Calculated properties

formula, space group, theory, result
Fe3Rh3Ir2, Pmmm, r²SCAN, zz component of the Ir electric-field-gradient tensor in its principal axis system 6.13 ×10²¹ V/m²; iridium electric field gradient (EFG) asymmetry parameter 0.88; magnitude of the Ir quadrupole coupling constant 121 MHz; highest Ir NQR frequency 67.8 MHz
La4AuSe3, P2/c, r2SCAN+rVV10, zz component of the Au electric-field-gradient tensor in its principal axis system 8.84 ×10²¹ V/m²; gold electric field gradient (EFG) asymmetry parameter 0.29; magnitude of the Au quadrupole coupling constant 117 MHz; highest Au NQR frequency 59.2 MHz
CuAuAl2Te4, Pmn2_1, r2SCAN+rVV10, zz component of the Au electric-field-gradient tensor in its principal axis system -8.13 ×10²¹ V/m²; gold electric field gradient (EFG) asymmetry parameter 0.70
Ba3InIr2O9, P6_3/mmc, r²SCAN, zz component of the Ir electric-field-gradient tensor in its principal axis system 32.2 ×10²¹ V/m²; iridium electric field gradient (EFG) asymmetry parameter 0.00
Mg5Au3In, P6_3/mcm, r²SCAN, zz component of the Au electric-field-gradient tensor in its principal axis system -10.8 ×10²¹ V/m²; gold electric field gradient (EFG) asymmetry parameter 0.99; magnitude of the Au quadrupole coupling constant 143 MHz; highest Au NQR frequency 82.2 MHz
C2H12Br4HgN6, C2/c, r2SCAN+rVV10, zz component of the Hg electric-field-gradient tensor in its principal axis system -16.7 ×10²¹ V/m²; mercury electric field gradient (EFG) asymmetry parameter 0.36; magnitude of the Hg quadrupole coupling constant 156 MHz; highest Hg NQR frequency 79.6 MHz; zz component of the C electric-field-gradient tensor in its principal axis system 3.03 ×10²¹ V/m²
HgSbI, C2/m, r2SCAN+rVV10, zz component of the Hg electric-field-gradient tensor in its principal axis system -30.7 ×10²¹ V/m²; mercury electric field gradient (EFG) asymmetry parameter 0.86; magnitude of the Hg quadrupole coupling constant 287 MHz; highest Hg NQR frequency 160 MHz
AuAsTe, Ima2, r2SCAN+rVV10, zz component of the Au electric-field-gradient tensor in its principal axis system 29.8 ×10²¹ V/m²; gold electric field gradient (EFG) asymmetry parameter 0.25; magnitude of the Au quadrupole coupling constant 394 MHz; highest Au NQR frequency 199 MHz
Hg2CdTe2S, Cmc2_1, r2SCAN+rVV10, zz component of the Hg electric-field-gradient tensor in its principal axis system -3.36 ×10²¹ V/m²; mercury electric field gradient (EFG) asymmetry parameter 0.92; magnitude of the Hg quadrupole coupling constant 31.5 MHz; highest Hg NQR frequency 17.8 MHz
Y2Os2Ge2B, C2/m, r²SCAN, zz component of the Os electric-field-gradient tensor in its principal axis system -9.05 ×10²¹ V/m²; osmium electric field gradient (EFG) asymmetry parameter 0.86; magnitude of the Os quadrupole coupling constant 188 MHz; highest Os NQR frequency 105 MHz
Ce4IrBr5, C2/m, r2SCAN+U, zz component of the Ir electric-field-gradient tensor in its principal axis system 45.6 ×10²¹ V/m²; iridium electric field gradient (EFG) asymmetry parameter 0.20; magnitude of the Ir quadrupole coupling constant 900 MHz; highest Ir NQR frequency 453 MHz
SrCaAl, Cmcm, r²SCAN, zz component of the Sr electric-field-gradient tensor in its principal axis system -4.04 ×10²¹ V/m²; strontium electric field gradient (EFG) asymmetry parameter 0.22; magnitude of the Sr quadrupole coupling constant 29.8 MHz; highest Sr NQR frequency 4.94 MHz; zz component of the Ca electric-field-gradient tensor in its principal axis system 1.56 ×10²¹ V/m²; calcium electric field gradient (EFG) asymmetry parameter 0.31
Sr2IrPt3As4, P-4m2, r²SCAN, zz component of the Ir electric-field-gradient tensor in its principal axis system -8.07 ×10²¹ V/m²; iridium electric field gradient (EFG) asymmetry parameter 0.00
RhPt6Au, P4/mmm, r²SCAN, zz component of the Au electric-field-gradient tensor in its principal axis system 3.15 ×10²¹ V/m²; gold electric field gradient (EFG) asymmetry parameter 0.00; magnitude of the Au quadrupole coupling constant 41.6 MHz; highest Au NQR frequency 20.8 MHz
IrPtP, P2_1/c, r²SCAN, zz component of the Ir electric-field-gradient tensor in its principal axis system 9.23 ×10²¹ V/m²; iridium electric field gradient (EFG) asymmetry parameter 0.91; magnitude of the Ir quadrupole coupling constant 182 MHz; highest Ir NQR frequency 103 MHz
Hf4AuIn, P4/mmm, r²SCAN, zz component of the Au electric-field-gradient tensor in its principal axis system -21.2 ×10²¹ V/m²; gold electric field gradient (EFG) asymmetry parameter 0.00; magnitude of the Au quadrupole coupling constant 281 MHz; highest Au NQR frequency 140 MHz